reactant complex of the gas-phase protolysis Co(acac)2 + H2O2 → Co(acac)(OOH) + Hacac, quartet; Hacac: acetylacetone (enol), acac: acetylacetonate by ωB97M-V//ωB97X-D3(BJ) (remark: not checked against measurements) → enthalpy relative to the separated reactants at 298 K -40.2 kJ mol⁻¹
post-reaction complex of the ligand exchange GaH(CH3)2 + AlH3 → GaH2(CH3) + AlH2(CH3) in the gas phase, spin multiplicity 1 by ωB97M-V//ωB97X-D3(BJ) (remark: not checked against measurements) → enthalpy relative to the separated reactants at 298 K -133.1 kJ mol⁻¹
reactant complex of the gas-phase protolysis Ti(CH3CH(CH3)O)4 + HI → Ti(CH3CH(CH3)O)3I + CH3CH(CH3)OH, spin multiplicity 1 by r2SCAN-D4//ωB97X-D3(BJ) (remark: not checked against measurements) → enthalpy relative to the separated reactants at 298 K -39.2 kJ mol⁻¹
intermediate of the gas-phase reaction Hf(CH3)2Cp2 + SiCl(OSiH3)3 → Hf(CH3)2CpCl + Si(OSiH3)3(cyclo[CHCHCHCHCH]), singlet, whose only reacting bonds are the old Hf-C and the new Si-C; second reactant: a molecular model of a chloride; surface modeled: silica by PW6B95-D3(BJ)//ωB97X-D3(BJ) (remark: not checked against measurements) → enthalpy relative to the separated reactants at 298 K 125.1 kJ mol⁻¹
the reactant complex of the gas-phase ligand exchange WCl5 + Al(C2H5)3 → W(C2H5)Cl4 + Al(C2H5)2Cl, doublet by PW6B95-D3(BJ)//ωB97X-D3(BJ) (remark: not checked against measurements; strong spin-orbit coupling is left out) → enthalpy relative to the separated reactants at 298 K -45.6 kJ mol⁻¹
post-reaction complex of the ligand exchange Ta(CH3O)5 + SiH2Cl2 → Ta(CH3O)4Cl + SiH2ClOCH3 in the gas phase, spin multiplicity 1 by r2SCAN-D4//ωB97X-D3(BJ) (remark: not checked against measurements) → enthalpy relative to the separated reactants at 298 K -114.9 kJ mol⁻¹
intermediate formed when WO(CH3)2F2 undergoes gas-phase ligand exchange with Al(CH3)3 to yield WO(CH3)3F and Al(CH3)2F, singlet spin state, old bonds retained alongside the new by r2SCAN-D4//ωB97X-D3(BJ) (ωB97X-V for some structures) (remark: not checked against measurements) → enthalpy relative to the separated reactants at 298 K -92.9 kJ mol⁻¹
prereaction complex for gas-phase formation of IrH2(NH2)(PF3)3 from IrH(PF3)3 and NH3 by oxidative addition (OA), spin multiplicity 1 by r2SCAN-D4//ωB97X-D3(BJ) (remark: not checked against measurements; strong spin-orbit coupling is left out) → enthalpy relative to the separated reactants at 298 K -103.3 kJ mol⁻¹